First-principles data

## the reaction CH2CH(CH2)O* → CH2CHCH2* + O* on Ir(211)
r2SCAN+rVV10//rev-vdW-DF2 results
remark: not checked against measurements
surface reaction energy ΔE, each adsorbate in its own cell: -1.61 eV

## reaction Ru(acac)2* + O* → Ru(acac)* + CH3C(O)2CHC(CH3)O* on Ru(10-15), acac: acetylacetonate
rev-vdW-DF2 results
remark: this method puts whole depositions too far uphill
surface reaction energy ΔE, each adsorbate in its own cell: 0.35 eV

## MoO(N(CH3)2)* → Mo(N(CH3)2)* + O* on Mo(321)
RPBE//rev-vdW-DF2 results
remark: this method puts whole depositions too far uphill
surface reaction energy ΔE, each adsorbate in its own cell: -0.12 eV

## cleavage of hydrogen from surface-bound HCO, with CO and H both staying adsorbed, on Al3Ta(110) terminated by aluminum
optB88-vdW//rev-vdW-DF2 results
remark: not checked against measurements
surface reaction energy ΔE, each adsorbate in its own cell: 0.37 eV

## decomposition of surface-bound H2O2 to 2 surface-bound OH fragments on the Rh(111) facet
rev-vdW-DF2 results
remark: not checked against measurements
surface reaction energy ΔE, each adsorbate in its own cell: -2.84 eV

## bare W(110) slab, reaction C2H3O2* → C2H3O* + O* at a full inhibitor layer of acetic acid (bound by AcOH → C2H3O2* + ½ H2; 7.4 per nm²), 1.48 nm² cell
optB88-vdW//r2SCAN+rVV10 results
remark: r2SCAN+rVV10 missed its lab check on layers' densities and losses; the products may lie far above their lowest places
reaction energy before product desorption: 1.96 eV

## methylated amorphous SiO2 as a model for SiOCH, with 2.8 Si–CH3 nm⁻² and 1.4 OH nm⁻², reaction O-H* + Ru(tmm)(CO)3 → O-Ru(CO)3(tmm·H)* (Ru(tmm)(CO)3 = tricarbonyl(trimethylenemethane)ruthenium) at a full inhibitor layer of 1,3-dimethylimidazol-2-ylidene (bound by IMe + H* → C5H9N2*; 0.7 per nm²), 1.45 nm² cell
HSE06-D3(BJ)//r2SCAN+rVV10 results
remark: not checked against measurements; one patch of a glass that a learned potential made; the slab may have a lower form
reaction energy from the separated reactants to the adsorbed products: -0.40 eV

## H-terminated Si(100)-(2×1), one H per surface dimer atom, reaction HfCp2Cl2 → Hf(C5H5)2Cl* + Cl* (opening one of the surface's Si-Si bonds; HfCp2Cl2 = dichlorobis(cyclopentadienyl)hafnium), 1.18 nm² cell
rev-vdW-DF2//r2SCAN+rVV10 results
remark: not checked against measurements
reaction energy from the separated reactants to the adsorbed products: 0.16 eV